Computed values

Compound & Space group & Case & Theory & Energy of substitution [eV] \\
\hline
ZrTi$_{5}$C$_{6}$ & C2/m & B substituting for C (site 1 of 2), 1 in 18 & GGA-PBEsol & 1.05 \\